crystal & space group & theory & optical absorption per unit volume of a small spherical particle in water between 400 and 700 nm [μm²/μm³] & optical absorption per unit volume of a small spherical particle in water between 700 and 1350 nm [μm²/μm³] \\
\hline
Sn6 Ta6 Y1 & P6/mmm & r2SCAN meta-GGA & 13 & 4.5 \\
Cu4 Hf2 Ni3 & C2/m & r2SCAN meta-GGA & 16 & 3.8 \\